Calculated properties

Task: estimate the GGA-PBEsol result for a substitutional oxygen impurity at the nitrogen site (site 4 of 8) in Hf5Zr2NbN8 in Pm, monoclinic (O doping level: 12.5%).
Answer: lattice constant a 6.375 Å, lattice constant b 3.175 Å, unit-cell parameter c 9.536 Å, ⟨d⟩ from the doped site to its 6 NNs 2.328 Å and relative change in volume per atom 0.242 %

Q: What does GGA-PBE give for the (101) surface plane of SnSi2 in I41/amd, tetragonal (slab thickness 8.0 Å, H-passivated)?
A: The VBM depth below vacuum is 4.46 eV.

Task: estimate the r²SCAN result for the (100) surface of PdSeS in Pca21 (8.8 Å film) (remark: doubtful: it includes the strain energy of another functional's geometry).
Answer: surface energy per unit area 0.50 J/m²

Task: estimate the GGA-PBEsol result for Ga substituting for Si (next to 6 Mn and 3 Ta) in TaMnSi in P31m (1 in 9).
Answer: lattice constant a 6.360 Å, unit-cell parameter c 3.461 Å, ⟨d⟩ from the doped site to its 9 NNs 2.496 Å and relative change in volume per atom 0.638 %

Task: estimate the GFN1-xTB (tight binding) result for the neutral niobium vacancy in NbTiS4 in P-6m2, hexagonal (supercell of 24 atoms) (remark: doubtful: it relaxed to a cell whose proportions differ from the given one's by over 8%).
Answer: density of states N(E) averaged over approximately EF ± 0.4 eV 0.888 states/eV per atom

Task: estimate the GGA-PBEsol result for the (110) surface plane of Ti2AuCu in P4mm, tetragonal (t_film = 4.5 Å).
Answer: density of states N(E) averaged over approximately EF ± 0.2 eV 1.241 states/eV per atom

Q: What does GGA-PBE give for a two-dimensional crystal of Sn2GeTe6?
A: The avg. NN distance rNN is 2.902 Å, the separation of the outermost nuclei along the surface normal is 3.611 Å, the lattice constant a is 3.984 Å, the lattice constant b is 21.08 Å and the Te–neighbour distance averaged over the 3 closest atoms is 2.924 Å.

Task: estimate the PBE+D3(BJ) result for a two-dimensional crystal of Sn7ZnO8 in Cm, monoclinic (number of layers: 1) (remark: doubtful).
Answer: VBM depth below vacuum 5.30 eV

Task: estimate the PBE+D3 result for a sheet of Janus SnSSe in P3m1 (2 layers).
Answer: cleaving energy 0.31 J/m²

Task: estimate the DFT-LDA result for the (0001) surface plane of WCoAl in P3112, trigonal (t_film = 8.5 Å).
Answer: density of states N(E) averaged over approximately EF ± 0.2 eV 0.676 states/eV per atom

Task: estimate the GGA-PBEsol result for a (100) slab of indium bismuthide (~7 Å thick).
Answer: WF 4.05 eV

Task: estimate the GGA-PBEsol result for a substitutional cadmium impurity at the sodium site in NaZnH3 in Pm-3m, cubic (substituted fraction x = 1/8).
Answer: density of states N(E) averaged over approximately EF ± 0.4 eV 0.110 states/eV per atom

Task: estimate the PBE+D3(BJ) result for WSSe in Imm2, orthorhombic.
Answer: lattice constant a 3.217 Å, lattice constant b 25.04 Å, unit-cell parameter c 5.560 Å, mass density 8.745 g/cm³, avg. NN distance rNN 2.447 Å and mean interlayer d-spacing 6.261 Å

Task: estimate the DFT-LDA result for a substitutional nitrogen impurity at the oxygen site (site 1 of 2) in Rh2O3(II)-type indium oxide (substituted fraction x = 1/24).
Answer: total spin magnetic moment of the cell 1 Bohr magnetons and maximum local spin moment 0.546 Bohr magnetons

Q: What does RPBE give for the (0001) surface plane of AuAg3 in P63/mmc, hexagonal (t_film = 9.4 Å) (remark: doubtful: it includes the strain energy of another functional's geometry)?
A: The surface energy per unit area is 0.46 J/m².

Q: What does PW91 give for the (11-20) surface plane of Al2GaP2As in P3m1, trigonal (t_film = 3.9 Å)?
A: The VBM depth below vacuum is 5.78 eV.

Q: What does r²SCAN give for a (001) slab of Co2CuAl (~8 Å thick, indexed on the ordered crystal's axes, outermost Al replaced by Zn)?
A: The WF is 4.73 eV.

Task: estimate the SevenNet-l3i5 (machine-learned potential) result for the (001) surface of MnP-type NiSi in Pnma (5.6 Å film).
Answer: surface energy per unit area 1.75 J/m²

Task: estimate the GGA-PBEsol result for the (110) surface of chalcopyrite AgInS2 in I-42d (8.2 Å film).
Answer: EA 4.62 eV

Task: estimate the optB88-vdW result for a neutral hafnium-on-zirconium antisite in ordered Hf0.5Zr0.5 in P-6m2, hexagonal (supercell of 36 atoms).
Answer: density of states N(E) averaged over approximately EF ± 0.4 eV 0.995 states/eV per atom

Q: What does HSE give for a two-dimensional crystal of GeSb2Se4 in R3m, rhombohedral (number of layers: 1)?
A: The calculated VBM–CBM gap is 0.29 eV.

Task: estimate the r²SCAN+rVV10 result for a substitutional arsenic impurity at the sulfur site (next to 3 Ta) in TaMoS4 in P-6m2, hexagonal (As doping level: 25%) (remark: doubtful).
Answer: density of states N(E) averaged over approximately EF ± 0.4 eV 0.276 states/eV per atom

Q: What does r²SCAN+rVV10 give for ordered WSe1.5Te0.5 in P21/m, monoclinic (remark: doubtful: it includes the strain energy of another functional's geometry)?
A: The E_form is -0.44 eV per atom.

Task: estimate the r²SCAN+rVV10 result for the (11-20) surface plane of magnesium metasilicate in R3c, rhombohedral (t_film = 4.8 Å) (remark: doubtful: it includes the strain energy of another functional's geometry).
Answer: surface energy per unit area 1.54 J/m²